According to DFT-HSE06, cadmium on the indium site (site 3 of 3) in In3AlAs2Sb2 (space group Pm) (1 in 12) has a theoretical width of the largest electronic gap close to EF of 0.248 eV and a theoretical energy gap between occupied and unoccupied states of 0.000 eV.
At the PET-OMat-S (machine-learned potential) level, cobalt on the nickel site in Ti2Ni2Al (space group P4/mbm) (1 in 12) shows a substitution energy E_sub of 0.15 eV.